Simulation summary

Crystal	Symmetry	Case	Functional	Remark	Result	experiment
monoclinic Ga5InP6	Cm, no. 8	-	DFT-PBEsol	-	incompressibility 81 GPa	-
rhombohedral SnHfCdZnO6	R3, no. 146	-	MACE-MPA-0 (machine-learned potential)	-	isotropic shear modulus μ (Hill approximation) 74.27 GPa; isotropic Young's modulus in the Voigt–Reuss–Hill (VRH) scheme 194.7 GPa; c11 298.0 GPa; c12 139.4 GPa; c13 115.6 GPa; c33 224.6 GPa	-
tetragonal niobium monoarsenide	I41md, no. 109	(110)-oriented surface, 6.1 Å thick	DFT-PBEsol	-	surface energy 2.13 J/m^2	-
triclinic Zr4Se3S5	P1, no. 1	-	r2SCAN+D3(BJ)	-	directional harmonic mean hole mass ⟨1/mh*⟩⁻¹ 0.439 m_e; mixing enthalpy with respect to P21/c ZrS2 and P21/c ZrSe2 17.77 meV per atom	-
arsenious sulfide	-	atomically thin sheet	DFT-PBEsol	-	calculated largest gap near EF 2.154 eV; calculated energy gap between occupied and unoccupied states 2.154 eV	-
La2O3	C2/m	neutral O vacancy (4-fold site), under -2.4% of biaxial strain in the (10-10) plane, 30-atom cell, O-rich	DFT-PBEsol	doubtful: it includes the strain energy of another functional's geometry	energy of formation 6.82 eV	-
trigonal GaAl5N6	P31m, no. 157	-	DFT-PBE	-	CBM effective mass 0.29 m_e	-
C11b AlCr2	I4/mmm, no. 139	(110)-oriented surface, 4.1 Å thick	SevenNet-l3i5 (machine-learned potential)	-	surface energy 2.39 J/m^2	-
Fe3Sn	Fm-3m	Pb substituting for Sn, 1 in 8	DFT-PBEsol	-	average DOS within approximately ±0.4 eV of the Fermi level 0.890 states/eV per atom; electron spin polarization in an energy window around EF -37.61 %; net μ_spin per cell 49.62 Bohr magnetons; largest single-site spin moment (m_max) 2.566 Bohr magnetons	-
alpha-Al2O3	R-3c	-	DFT-PBEsol	-	ΔHf -3.10 eV per atom	formation enthalpy -3.4735 eV/atom (corundum, single crystal, 298.15 K, combustion calorimetry)
monoclinic hafnium zirconate	Pc, no. 7	-	GW (G0W0@PBE)	-	calculated band gap 5.51 eV	-
orthorhombic Sn4Pd	Ccce, no. 68	(001)-oriented surface, 13.1 Å thick	DFT-PBE	doubtful	average DOS within approximately ±0.2 eV of the Fermi level 0.512 states/eV per atom	-
MgZn3O4	Pmm2	N substituting for O (next to 1 Mg and 3 Zn), 1 in 16	DFT-PBE	-	length of lattice vector a 3.293 angstrom; lattice constant b 6.552 angstrom; unit-cell parameter c 4.582 angstrom; average distance from the dopant site to its 4 nearest neighbors 1.995 angstrom; per-atom volume change ΔV/V0 0.267 %	-
rhombohedral PtTe	R-3m, no. 166	atomically thin sheet, 2 ML	rev-vdW-DF2	-	workfunction 4.79 eV	-
WN	P63mc	(10-10) surface, 7.5 Å film	r2SCAN+rVV10	-	workfunction 4.42 eV	WN (phase not stated): work function 5 eV
Zn2PI	-	neutral Zn vacancy (3-fold site) in a sheet, 36-atom cell	hybrid DFT (HSE06)	-	calculated largest gap near EF 1.010 eV; calculated energy gap between occupied and unoccupied states 0.762 eV; net μ_spin per cell 2 Bohr magnetons; largest single-site spin moment (m_max) 0.240 Bohr magnetons	-